First-principles data

crystal & system & functional & remark & ¹⁷O isotropic hyperfine coupling constant [MHz] & ¹⁷O hyperfine principal value (smallest in magnitude) [MHz] & principal ¹⁷O hyperfine coupling constant of intermediate magnitude [MHz] & largest-magnitude principal value of the ¹⁷O hyperfine tensor [MHz] \\
\hline
InGaZnO4 (amorphous, low density, 5.24 g/cm³) & O atom (neighbours Ga at 1.83 Å (which has 4 O), Zn at 1.97 Å (3 O), In at 2.13 Å (5 O); 3.14 Å from the defect) at an O vacancy (charge +1; the missing O was bonded to 1 In, 1 Ga and 1 Zn; nearest metals Ga at 1.5 Å, Zn at 2.0 Å, In at 2.4 Å, Zn at 3.0 Å and In at 3.6 Å) & r²SCAN & not checked against measurements; a learned potential made the glass; this form is never the stable one in HSE06 & -59.2 & -46.3 & -46.5 & -84.8 \\